First-principles data

K2NaLiTeSe (I212121) was studied in DFT-HSE06, where its calculated VBM–CBM gap equals 3.08 eV.
monoclinic NbSnS4 (C2/m) was studied in HISS, where its calculated VBM–CBM gap equals 0.00 eV.
rhombohedral In2Ga2AlP5 (R3m) was studied in sX-LDA, where its calculated VBM–CBM gap equals 1.29 eV.
Within DFT-r2SCAN, Ba2GaSbO6 (Fm-3m) is found to have a calculated VBM–CBM gap of 1.15 eV.
Within mTASK, 3R-WS2 (R3m) (+1.2% shear strain between [11-20] and [1-100]) is found to have a calculated VBM–CBM gap of 1.63 eV. As measured, unstrained WS2 (3R, R3m) has an optical gap of 2.07 eV.
Within LAK, Ca3AgMg2 (P4/mmm) is found to have a calculated VBM–CBM gap of 0.00 eV.
Within DFT-HSE06, tetragonal ZrNb2W3 (P4/mmm) is found to have a calculated VBM–CBM gap of 0.00 eV.
monoclinic Cu4Zn2SiGeS8 (Pm) (same cell size and shape as Cu4Cd2SiGeS8) was studied in DFT-HSE06, where its calculated VBM–CBM gap equals 1.87 eV.